First-principles data

Ge4RuP4 [P1, No. 1] by MACE-MPA-0+D3(BJ) (machine-learned potential) => formation energy -0.22 eV/atom
AlCuSeTe [R3m, No. 160] by PET-OMat-S (machine-learned potential) => shear modulus (Hill average) 14.28 GPa, Young's modulus (Hill average) 39.25 GPa, elastic constant C11 75.89 GPa, elastic constant C12 52.44 GPa, elastic constant C13 32.85 GPa, elastic constant C33 82.47 GPa
silver lithium iridium hydride (AgLi2IrH6) [P-3m1, No. 164], ε_biax = -0.5% in the (0001) plane by DFT-HSE06 => calculated smallest direct gap 3.808 eV
CsCl-type indium monoselenide [Pm-3m, No. 221] by RPA@r²SCAN => formation energy -0.27 eV/atom [expt.: InSe (phase not stated): formation enthalpy -118 kJ/mol (298.15 K)]
copper cadmium tin selenide [Pmm2, No. 25] by TM (remark: doubtful: it includes the strain energy of another functional's geometry) => formation energy -0.25 eV/atom
double perovskite ZnUBa2O6 by PBEsol+SOC => calculated band gap 1.42 eV
Sc-Pd-Al compound ScPd2Al3 [P6/mmm, No. 191] by PET-OMat-S (machine-learned potential) => volume 16.9 Å³/atom
Hf-Ir-Sn compound HfIr5Sn4 [P4/mmm, No. 123] by DFT-HSE06 (remark: doubtful) => density of states within about 0.2 eV of the Fermi level 0.342 states/eV per atom
In8As7Sb [R3] by DFT-PBEsol => formation energy -0.09 eV/atom
hafnium nickel silicide (HfNi2Si2) [I4/mmm, No. 139], under uniaxial strain of +1.5% in the [100] direction by LAK => density of states within about 0.2 eV of the Fermi level 0.479 states/eV per atom
Bi4SSeTe4 [Cm] by PET-MAD-S 1.6+D3(BJ) (machine-learned potential) => formation energy -0.33 eV/atom
FePtPd3Cu3 [Pmm2] by GAM => density of states within about 0.2 eV of the Fermi level 0.529 states/eV per atom, spin polarisation near the Fermi level -32.25 %, largest spin moment on one atom 3.336 μB